Calculated properties

Formula  Space group  Method  Remark  Formation enthalpy [eV/atom]  lab value
In5Al2N3Sb4  R3m  MS1  doubtful: it includes the strain energy of another functional's geometry  0.2  -
SrPtGa  P2_13  r2SCAN  -  -0.9  -
RuRh4Ni5  P3m1  PET-OMat-S (machine-learned potential)  -  0.1  -
FeSe  P63/mmc  LDA  doubtful: it relaxed to a cell whose proportions differ from the given one's by over 8%  -0.2  formation enthalpy = -75 kJ/mol (NiAs type, 298 K)